Calculated properties

the superlattice intrinsic stacking fault on (1 1 1) with displacement vector 1/3[-1 -1 2] in L12 Al3Sc was studied in r2SCAN meta-GGA (remark: not checked against measurements), where its stacking fault energy equals 0.223 J/m².

Within DFT (PBEsol), the (111) surface of Ir (iridium) (Fm-3m) (no reconstruction) (remark: not checked against measurements) is found to have a surface energy of 2.7 J/m2.

Within r2SCAN meta-GGA, an O atom (bonded to 4 In; 3.05 Å from the defect) at interstitial H (charge -1; as a hydroxyl; nearest metals In at 2.6 Å, In at 2.6 Å, In at 2.8 Å, In at 2.9 Å and In at 3.0 Å) in amorphous In2O3 (remark: not checked against measurements; a learned potential made the glass; it may ionize in a larger cell; metals trap two of the electrons, and in HSE06 such forms are almost never as stable as charge +1; includes a lasting rearrangement of the glass; without the cell's charged background, about 0.2 eV higher per unit of positive charge; with the core hole its sign may differ) is found to have an initial-state O 1s binding-energy shift (relative to its element's mean in the defect-free film) of 0.20 eV and an initial-state O 1s binding-energy shift (relative to the same atom without the defect) of 0.08 eV.

gaseous Si(allyl)Cl3 (name: (allyl)trichlorosilane) was studied in binary-encounter-Bethe (BEB) theory on Hartree-Fock orbitals with an ωB97M-V threshold (remark: not checked against measurements), where its total electron-impact ionization cross section at 70 eV equals 18.3 Å², its total electron-impact ionization cross section at 100 eV equals 17.7 Å², its total electron-impact ionization cross section at 200 eV equals 13.8 Å², its total electron-impact ionization cross section at 500 eV equals 8.00 Å² and its total electron-impact ionization cross section at 1000 eV equals 4.81 Å².

Within rev-vdW-DF2, a freestanding 2H-phase WSe2 monolayer with one Se atom replaced by W under 4% in-plane biaxial tension is found to have a most stable charge with Fermi level in mid gap of 0.00 e.

gaseous HfCp2Me (name: bis(cyclopentadienyl)(methyl)hafnium) was studied in binary-encounter-Bethe (BEB) theory on Hartree-Fock orbitals with an ωB97M-V threshold (remark: not checked against measurements; Hartree-Fock's electronic state may differ from DFT's), where its total electron-impact ionization cross section at 50 eV equals 28.5 Å², its total electron-impact ionization cross section at 70 eV equals 29.7 Å², its total electron-impact ionization cross section at 100 eV equals 28.6 Å², its total electron-impact ionization cross section at 200 eV equals 22.4 Å², its total electron-impact ionization cross section at 500 eV equals 13.0 Å² and its total electron-impact ionization cross section at 1000 eV equals 7.89 Å².

Within scalar-relativistic Hartree-Fock, a neutral K atom interacting with a neutral Mn atom in vacuum (zero of energy at infinitely separated atoms, lowest electronic state obtained) (remark: not checked against measurements) is found to have an interaction energy (0.5 Å apart) of 934.3 eV, an interaction energy (0.6 Å apart) of 541.5 eV, an interaction energy (0.7 Å apart) of 303.9 eV, an interaction energy (0.8 Å apart) of 181.0 eV, an interaction energy (0.9 Å apart) of 118.8 eV and an interaction energy (1 Å apart) of 80.96 eV.

the gas-phase reaction BCl3(thf) → BCl3 + THF (thf: tetrahydrofuran) was studied in PBE0-D3(BJ) (remark: this method missed its lab check), where its bond dissociation enthalpy at 298 K equals 69.1 kJ/mol and its reaction entropy at 298 K and 1 bar equals 173 J/(mol K).

Within HSE06 hybrid DFT, substitutional N on one S site with an adjacent S vacancy on the opposite side of free-standing monolayer 2H-MoS2 is found to have a most stable charge with Fermi level in mid gap of 0.00 e, a highest stable charge of 1 e and a lowest stable charge of -1 e.

Within RPBE on r²SCAN geometries, aluminum interstitial in amorphous Ru80P20 (inserted into the largest voids, then relaxed, average over sites) (remark: the same calculation in r2SCAN missed its lab check; a learned potential made the glass; other atoms move most in some hops; single hops understate the barrier to diffusion) is found to have a barrier of the easiest single hop of 1.11 eV.

Within HSE06 on r²SCAN+rVV10 geometries, polar orthorhombic (Pca21) HfO2 with Ca on 6.25% of the cation sites and Mo on 6.25% of the cation sites (cell relaxed to zero stress, single Hf28Ca2Mo2O64 SQS, lowest-energy polarization inversion path found with no imposed uniformity, 32 f.u.) (remark: the saddle is unconfirmed) is found to have a computed band gap (at the transition state) of 3.4 eV.

Within r²SCAN-D4//ωB97X-D3(BJ), the gas-phase dissociative electron attachment e⁻ + TiH(NHMe)3 → TiH(NHMe)2 + NHMe⁻ (remark: not checked against measurements) is found to have a thermochemical threshold energy at 0 K of 3.37 eV.

Within PBEsol (partly with r²SCAN force constants) + T-matrix and Boltzmann transport, Nb on Si's site in 3C-SiC (F-43m) (charge +1, no free-carrier scattering, 1e20 defects/cm³) (remark: the same calculation in r2SCAN missed its lab check on dopants that give free carriers; the defect's scattering is probably a little low; may not be converged in the phonon mesh; from a small supercell, whose images affect the defect strongly) is found to have a lattice thermal conductivity at 300 K (free paths limited by boundaries to 20 nm) of 29.1 W/(m K), a lattice thermal conductivity at 300 K (free paths limited by boundaries to 100 nm) of 61.3 W/(m K) and a lattice thermal conductivity at 300 K (free paths limited by boundaries to 1000 nm) of 97.1 W/(m K).

Within r²SCAN+rVV10//rev-vdW-DF2, Ru(CH2C(CH)CH2)(CO)3(ads) → Ru(CO)3(ads) + CH2C(CH)CH2(ads) on Ru(10-15) (remark: the same calculation in rev-vdW-DF2 missed its lab check; the barrier may be too low, as DFT didn't follow the whole path) is found to have an activation barrier from the adsorbed reactant of 0.36 eV.

Within ωB97M-V//ωB97X-D3(BJ), gaseous WCp(CO)(NO) (name: carbonyl(cyclopentadienyl)(nitrosyl)tungsten) (remark: not checked against measurements; the double hybrid and the other functionals disagree; a ground state's spin is unsure) is found to have a vertical ionization energy of 7.16 eV and an adiabatic ionization energy of 6.97 eV.

Within r2SCAN meta-GGA, gold diffusing interstitially in HfZrO4 (HZO) (Pc) (an ordered alloy, path: the lowest for long-range travel along one line, charge +3) (remark: depends on the cell's size; a rival form or path lies close; not checked against measurements) is found to have a lowest principal value of the saddle's elastic dipole less the ground state's orientation average (positive if it expands the crystal) of -18.9 eV, a middle principal value of the saddle's elastic dipole less the ground state's orientation average (positive if it expands the crystal) of -4.6 eV and a highest principal value of the saddle's elastic dipole less the ground state's orientation average (positive if it expands the crystal) of 10.5 eV.

Within transition-state theory on optB88-vdW//r²SCAN+rVV10, the reaction MoO2Cl2 → MoO2Cl2* (between the inhibitors) at a full inhibitor layer of benzotriazole (bound by benzotriazole → C6H4N3* + ½ H2; 5.0 per nm²), less one molecule per cell, on clean TiN(100) (1.78 nm² periodic slab, gas held at 10 Pa) (remark: not checked against measurements; from a constrained structure, not a true saddle; the top may be a constrained point on the way into the layer; with estimated vibrations) is found to have a log10 of the reverse rate constant in s⁻¹ (400 °C) of -4.4 and a log10 of the reaction probability per collision (400 °C) of -10.8.

Within ωB97M-V//ωB97X-D3(BJ), the polar dissociation of an isolated NHBr molecule to NBr⁺ and H⁻ by electron impact (remark: not checked against measurements) is found to have a thermochemical threshold energy at 0 K of 13.14 eV.

anatase TiO2 with 2 Lu for Ti and 1 O vacancy in 12 formula units (lowest arrangement found, stress-free, space group P1) was studied in r²SCAN+rVV10 (remark: not checked against measurements), where its shortest lattice constant equals 3.783 Å, its middle lattice constant equals 3.857 Å, its longest lattice constant equals 9.937 Å, its volume per formula unit equals 36.25 Å³ and its largest displacement from an ideal site equals 0.57 Å.

an isolated pair of neutral Mo and Rh atoms (lowest electronic state found, relative to the separate atoms) was studied in scalar-relativistic PBE0 (remark: not checked against measurements), where its interaction energy (0.7 Å apart) equals 915.5 eV, its interaction energy (0.8 Å apart) equals 534.1 eV, its interaction energy (0.9 Å apart) equals 311.5 eV, its interaction energy (1 Å apart) equals 184.8 eV, its interaction energy (1.1 Å apart) equals 110.5 eV and its interaction energy (1.2 Å apart) equals 65.71 eV.

Within HSE06-D3(BJ)//r²SCAN+rVV10 with a CCSD(T) cluster correction, the reaction O-SiHMe2* + H → O-SiMe2* + H2 (hydrogen abstraction by a radical; following O-H* + SiH2Me2 → O-SiHMe2* + H2; the grafted Si is bonded to one O of the surface) on hydroxylated α-cristobalite SiO2(101) (single silanols, 4.9 OH/nm²) (1.63 nm² supercell) (remark: not checked against measurements) is found to have a reaction energy (from the separated reactants to the separated products) of -0.41 eV, a reaction energy (from the separated reactants to the adsorbed products, before desorption) of -0.45 eV and a desorption energy of the gaseous product of 0.04 eV.

Within r2SCAN meta-GGA, P-3m1 Pt2Al3(01-12) with one adsorbed C atom per cell (surface unit cell of area 151 Å²) (remark: not checked against measurements) is found to have a fraction of reflected electrons that keep their in-plane wavevector of 0.45 and a fraction of electrons reflected into another band of 0.56.

the reaction Al(C2H5)(Cp)* → Al(C2H5)* + (Cp)* on Al-terminated RuAl(100) was studied in RPBE//rev-vdW-DF2 (remark: the barrier may be too low, as DFT didn't follow the whole path), where its activation barrier from the adsorbed reactant equals 0.85 eV.

Si-terminated C54-TiSi2(111) with one Ti atom 4.7 Å below the surface replaced by In (axes chosen so that a < b < c) was studied in RPBE on rescaled rev-vdW-DF2 geometries (remark: the same calculation in rev-vdW-DF2 missed its lab check on pure metals; the clean surface is partly reconstructed), where its substitution energy (In taken from gaseous InH3 minus 3/2 H2, Ti returned to solid Ti) equals 2.49 eV.

The band of the antisymmetric deformation of SiH3 bonded to Si (4 modes per cell) at the reacting site after the step Si2H6(g) → SiH3* + SiH3* (at the two atoms of one dimer (bare Si and bare Si)) on otherwise H-terminated Si0.5Ge0.5(001)-(2×1) (cell area 2.5 nm²) was studied in r²SCAN+rVV10 (remark: the product may have lower forms), where its harmonic wavenumber (intensity-weighted mean) equals 935 cm-1 and its harmonic wavenumber with D in place of H equals 670 cm-1.

Within r2SCAN meta-GGA, an O atom (bonded to 2 In and 1 Zn; 3.56 Å from the defect) at an O vacancy holding two H (charge 0; as two H on metals; the missing O was bonded to 2 In and 1 Ga; nearest metals In at 1.8 Å, Ga at 1.8 Å, In at 2.3 Å, Ga at 3.1 Å and Ga at 3.2 Å) in amorphous In-Ga-Zn oxide (In:Ga:Zn = 1:3:2) (remark: such values missed their lab check; a learned potential made the glass) is found to have a quadrupole coupling C_Q of ¹⁷O of 6.18 MHz and a field-gradient asymmetry η of 0.40.

An O atom (neighbours In at 2.04 Å (which has 5 O), In at 2.07 Å (5 O), In at 2.08 Å (5 O)) in In-Ga-Zn oxide (amorphous, 3:1:2 metal atomic ratio) (pristine structure from quench run 3, 1 eV line broadening, absolute energy scale set by the measured peak of ZnO) was studied in r²SCAN with a full core hole (remark: not checked against measurements; a learned potential made the glass), where its peak cross-section of the O K-edge absorption (1st of 3 peaks) equals 0.96 Mb, its peak cross-section of the O K-edge absorption (2nd of 3 peaks) equals 0.69 Mb and its peak cross-section of the O K-edge absorption (3rd of 3 peaks) equals 0.45 Mb.

Within r²SCAN+rVV10, the band of the torsion of SiH bonded to Ge (mixed with the bend of H bonded to two Si; one mode per cell) at the reacting site after the step SiH3* → SiH* + H2(g) (at two bonded surface atoms (Ge-SiH3 and Ge-H)) on otherwise hydrogen-covered silicon (110) face (cell area 1.3 nm²) (remark: the product may have lower forms) is found to have a harmonic wavenumber of 528 cm-1 and a harmonic wavenumber with D in place of H of 385 cm-1.

Within transition-state theory on r²SCAN+rVV10, the reaction N-AlEt2* + NH3 → N-AlEt(NH2)* + C2H6 (co-reactant's ligand exchange; following N-H* + AlEt3 → N-AlEt2* + C2H6; the grafted Al is bonded to one N and one NH2 of the surface) on AlN(10-10) with Al-NH2 and N-H surface groups, one on each top Al and N atom (0.93 nm² surface cell) (remark: this method missed its lab check on barriers; a higher saddle may lie on the way) is found to have a log10 of the rate of crossing the barrier in s⁻¹ (from the gas at 1 Torr, per free site, 100 °C) of -10.1, a log10 of the rate of crossing the barrier in s⁻¹ (from the gas at 1 Torr, per free site, 200 °C) of -7.5, a log10 of the rate of crossing the barrier in s⁻¹ (from the gas at 1 Torr, per free site, 300 °C) of -5.8, a log10 of the rate of crossing the barrier in s⁻¹ (from the gas at 1 Torr, per free site, 400 °C) of -4.6, a log10 of the rate constant of crossing the barrier in s⁻¹ (from the adsorbed state, 100 °C) of -5.1 and a log10 of the rate constant of crossing the barrier in s⁻¹ (from the adsorbed state, 200 °C) of -1.5.

the gas-phase dissociative electron attachment e⁻ + TeH(OEt) → TeH⁻ + OEt was studied in CCSD(T)//ωB97X-D3(BJ) (remark: not checked against measurements; a structure keeps a stray imaginary mode), where its thermochemical threshold energy at 0 K equals 0.09 eV.

A C atom (in C4H9S; bonded to 3 H and C) of reacted BuSH (split into C4H9S (on Rh) and H (on Rh)) on bare Rh(111) (coverage 1.01 per nm²) was studied in r²SCAN ΔSCF on r²SCAN+rVV10 geometries (remark: not checked against measurements; other products may be lower), where its core-level C 1s binding-energy shift (relative to C bonded to 3 H and C in gaseous BuSH, after adding the adsorbate-free surface's work function) equals -1.04 eV, its initial-state part of the C 1s shift (relative to C bonded to 3 H and C in gaseous BuSH, after adding the adsorbate-free surface's work function) equals 0.76 eV and its final-state (screening) part of the C 1s shift (relative to C bonded to 3 H and C in gaseous BuSH, after adding the adsorbate-free surface's work function) equals -1.80 eV.

a vacancy of O at the head-to-tail 90° domain wall on (011) in polar orthorhombic (Pca21) HfO2 (a twin that exchanges b and c, by the operation (a,c,b), charge +2, defect at (0.25, 0.75, 0.75) of the non-polar parent's cell, 3-fold O site, one defect per 74 Å² of wall, wall moving with oxygen staying in its cation tetrahedron) was studied in r²SCAN+rVV10 (remark: not checked against measurements), where its barrier for the same area of wall without the defect equals 0.069 eV.